With optB88-vdW, we obtain for AgBa2Sb [Fm-3m, cubic] (biaxial ε∥ = +1.5%, (001) plane) an energy relative to the unstrained cell of 3.584 meV/atom and a mean in-plane stress, positive in tension of 1.016 GPa.
Calculations on HfGeSi2O8 [I-4m2] (-1% biaxial strain in the (001) plane) with GGA-PBEsol (remark: doubtful) yield an energy relative to the unstrained cell of 2.480 meV/atom.
Calculations on CuAl [R-3m, rhombohedral] (biaxial ε∥ = -0.5%, (10-10) plane) with EAM (force field) yield an energy relative to the unstrained cell of 0.553 meV/atom and a mean in-plane stress, positive in tension of -1.343 GPa.
Calculations on Hg2SSe [Cm] (+1.2% biaxial strain in the (001) plane) with Stillinger-Weber (force field) yield an energy relative to the unstrained cell of 1.980 meV/atom and a mean in-plane stress, positive in tension of 0.981 GPa.
Calculations on Zn2SeTe [P3m1] (+1.5% shear strain between [1-100] and [0001]) with MACE-MPA-0 (machine-learned potential) yield an energy relative to the unstrained cell of 0.341 meV/atom and a shear stress of 0.271 GPa.
With MACE-MPA-0 (machine-learned potential), we obtain for kesterite-type ZnCu2GeTe4 (biaxial ε∥ = -1.6%, (001) plane) an energy relative to the unstrained cell of 2.241 meV/atom and a mean in-plane stress, positive in tension of -0.794 GPa.
Calculations on wurtzite AlN [P63mc] (+1% biaxial strain in the (0001) plane, other dimensions held) with GGA-PBE yield an energy relative to the unstrained cell of 3.221 meV/atom and a mean in-plane stress, positive in tension of 4.670 GPa.
With GGA-PBEsol, we obtain for BiPb [P4/mmm, tetragonal] (biaxial ε∥ = -2%, (110) plane) (remark: doubtful) an energy relative to the unstrained cell of 2.927 meV/atom.
With Stillinger-Weber (force field), we obtain for ZnCd2Hg3S3Te3 [Cm] (-1% biaxial strain in the (001) plane) an energy relative to the unstrained cell of 1.907 meV/atom and a mean in-plane stress, positive in tension of -1.084 GPa.
Calculations on scheelite-type TcAgO4 (under uniaxial strain of +3% in the [001] direction) with r²SCAN yield an energy relative to the unstrained cell of 1.020 meV/atom and a uniaxial stress, positive in tension of 0.794 GPa.
Calculations on ordered W0.5Mo0.5O3 [P4cc, tetragonal] (under uniaxial strain of +1.5% in the [001] direction) with SevenNet-0 (machine-learned potential) yield an energy relative to the unstrained cell of 1.283 meV/atom and a uniaxial stress, positive in tension of 1.807 GPa.
Calculations on tetradymite-type Sb2SeTe2 (biaxial ε∥ = +1.5%, (0001) plane) with PBE+D3(BJ) yield an energy relative to the unstrained cell of 3.098 meV/atom and a mean in-plane stress, positive in tension of 1.115 GPa.
With PET-OMAD-S+D3(BJ) (machine-learned potential), we obtain for Bi2SbSe3 [P3m1] (+1% biaxial strain in the (0001) plane) an energy relative to the unstrained cell of 0.740 meV/atom and a mean in-plane stress, positive in tension of 0.443 GPa.
Calculations on WZ InP (under uniaxial strain of +2% in the [0001] direction, other dimensions fixed) with r2SCAN+D4 yield an energy relative to the unstrained cell of 4.293 meV/atom and a uniaxial stress, positive in tension of 2.661 GPa.
With PET-OMAD-S (machine-learned potential), we obtain for α-Mg (biaxial ε∥ = -2%, (0001) plane) an energy relative to the unstrained cell of 4.700 meV/atom and a mean in-plane stress, positive in tension of -1.785 GPa.
With MACE-MPA-0 (machine-learned potential), we obtain for Cu3Ni2 [C2/m, monoclinic] (under uniaxial strain of -2% in the [100] direction) an energy relative to the unstrained cell of 3.364 meV/atom and a uniaxial stress, positive in tension of -4.745 GPa.